Simulation summary

Compound; Case; Method; Remark; Result
adsorbate-free rutile-type GeO₂(110); ordered monolayer of the phosphonic acid C10H6F17O3P (R-PO(OH)2 → RPO3H* + H*, R = 1H,1H,2H,2H-perfluorodecyl, H* on a surface anion); optB88-vdW on rev-vdW-DF2 geometries; "not checked against measurements; sensitive to the slab's thickness; a small difference, which magnifies errors; at one density or more, protons moved, so the layer isn't quite the equation's product"; reaction energy ΔE_r per molecule inserted into the monolayer (from 2.24 to 2.80 molecules/nm², negative if downhill) -4.2 eV
zinc-blende CdTe; (Na_Cd + Cl_Te) complex, charge 0, C3v symmetry, local vibrational mode: the 2nd highest of 2, 2-fold degenerate; PBEsol at r2SCAN's lattice; "the cell may be too small; may lie within the host's longitudinal optical band"; harmonic wavenumber for a supercell of 64 lattice sites with single-k-point sampling 152 cm^-1